Calculations on hexagonal gallium(III) sulfide (P61) (+2% (0001) biaxial strain, out-of-plane dimension fixed) with r2SCAN yield a longest Ga–X distance (X = first-shell neighbor) of 2.355 Å.
With MS1, we obtain for orthorhombic strontium aluminum gold sulfide SrAlAuS3 (Cmcm) a theoretical minimum direct band gap of 2.087 eV.
With r2SCAN+rVV10, we obtain for trigonal AlGaSeS (P3m1) an average volume per atom of 23.2 Å^3/atom.
With HSE06, we obtain for Hg5Se3Te2 (R3m) a theoretical energy band gap of 0.00 eV.
With LDA, we obtain for K2HfCl2Br4 (C2/m) a theoretical energy band gap of 3.07 eV.
With MS0, we obtain for tetragonal Ag-Cu compound AgCu (P4/nmm) (keeping the RhCu lattice) a density of electronic states g(E) within roughly 0.2 eV on either side of the Fermi level of 0.250 states/eV per atom.
With MVS, we obtain for TiSi2C3 (I-4m2) an electron effective mass of 0.31 m_e.
Calculations on Ca2PdIn (P4/mmm) with r2SCAN yield an average volume per atom of 24.8 Å^3/atom.
With LDA, we obtain for tetragonal W-Pt compound WPt2 (I4/mmm) a theoretical energy band gap of 0.00 eV.
Calculations on orthorhombic W3NbCN3 (Amm2) with PBEsol (remark: without LO-TO splitting) yield a top zone-centre optical mode of 667 cm-1.
Calculations on trigonal cesium potassium zinc phosphide CsKZn2P2 (P-3m1) with PBEsol (remark: doubtful) yield a mean high-frequency relative permittivity of 8.403 and a long-wavelength refractive index n∞ averaged over polarisation directions of 2.899.
With LDA, we obtain for monoclinic cadmium mercury zinc telluride Cd2HgZnTe4 (Pm) (remark: doubtful: the gap is so narrow that the bands may be inverted) a hole effective mass mh* harmonically averaged over directions of 0.075 m_e.
With PBEsol, we obtain for NaLiCdSnTe4 (I-4) an average volume per atom of 34.8 Å^3/atom.
With r2SCAN, we obtain for α-Ti (P63/mmc) a density of electronic states g(E) within roughly 0.4 eV on either side of the Fermi level of 1.141 states/eV per atom, an isotropic shear modulus μ (Hill approximation) of 52.34 GPa, an E_VRH of 136.7 GPa, a C11 of 187.7 GPa, a C12 of 90.27 GPa and a C13 of 75.85 GPa. Experiment gives it a shear modulus of 45 GPa, a Young's modulus of 107 GPa (α (hcp), 298 K), a C11 of 162.4 GPa (single crystal), a C12 of 92 GPa (hcp) and a C13 of 69 GPa (hcp).
With PET-OMat-S (machine-learned potential), we obtain for monoclinic Nb4AsP3 (C2) (under biaxial strain of +0.75% in the (001) plane) an energy relative to the unstrained structure of 2.258 meV atom⁻¹ and a direction-averaged in-plane stress σip (positive for tension) of 2.861 GPa.
With r2SCAN, we obtain for hexagonal SnZr4C2Sb (P-6m2) a formation energy from the elements of -0.92 eV atom⁻¹.
With PBEsol, we obtain for Mg2CdHgS2Se2 (Pmm2) a softest optical mode frequency at q = 0 (negative if unstable) of 30.19 cm-1.
With LDA, we obtain for tetragonal Ca-La-Ni compound Ca2LaNi (P4mm) a formation energy from the elements of -0.07 eV atom⁻¹.
With PBEsol, we obtain for orthorhombic La-Cu-Al compound La2CuAl (Pmm2) (remark: without LO-TO splitting) a top zone-centre optical mode of 249 cm-1.
Calculations on triclinic GaPSSe3 (P1) with PET-OMAD-S (machine-learned potential) yield an isotropic shear modulus μ (Hill approximation) of 13.13 GPa, an E_VRH of 32.24 GPa, a Poisson's ratio from the Hill-averaged bulk and shear moduli of 0.228, a polycrystalline longitudinal elastic wave velocity vl of 2.982 km/s, an isotropic aggregate VS of 1.770 km/s and a θD^el of 201.1 K.
Calculations on monoclinic K2FrI2Br (Cm) with r2SCAN yield an electron effective mass of 0.36 m_e.
Calculations on monoclinic CsGeFBr2 (P21/m) with WC (remark: doubtful) yield an electron effective mass of 0.55 m_e.
Calculations on monoclinic aluminum bismuth sulfide AlBiS2 (P2/c) with HSE06 (remark: doubtful: it includes the strain energy of another functional's geometry) yield a formation energy from the elements of -0.82 eV atom⁻¹.
Calculations on monoclinic zinc germanide ZnGe (Cm) with HSE06 yield an average volume per atom of 20.2 Å^3/atom.
Calculations on monoclinic Ca2Ba2Li4SbAs3 (Cm) with LDA yield a theoretical energy band gap of 0.47 eV.
Calculations on AgCuHfSe3 (Cmcm) with PBEsol (remark: without LO-TO splitting) yield a top zone-centre optical mode of 211 cm-1.
With BEEF-vdW, we obtain for ZrSe2 (R-3m) (-0.75% biaxial strain in the (0001) plane) an average volume per atom of 28.2 Å^3/atom.
With r2SCAN, we obtain for orthorhombic MgSbAs (Pna21) (remark: doubtful) a static dielectric constant ε0 of 10.5.
With HSE06, we obtain for chalcopyrite MgSiAs2 (I-42d) an average volume per atom of 23.3 Å^3/atom.
With PBEsol, we obtain for orthorhombic thallium indium bromide TlIn4Br5 (Immm) (remark: doubtful) an electron effective mass of 0.24 m_e.
With PBEsol, we obtain for dolomite-type BaB2SnO6 an average volume per atom of 12.8 Å^3/atom.
With PET-MAD-S 1.6 (machine-learned potential), we obtain for rhombohedral AlInPSb (R3m) an average volume per atom of 27.2 Å^3/atom.